DFT results

With r²SCAN+rVV10, we obtain for the (10-11) surface of Cu2FeSn3S8 (space group R-3m) (no spin) (remark: may be polar) a surface formation energy of 0.6 J/m^2.
Calculations on LiMoO$_2$ (space group P-1) with DFT-r2SCAN yield a shear modulus of 101 GPa and an elastic modulus of 251 GPa.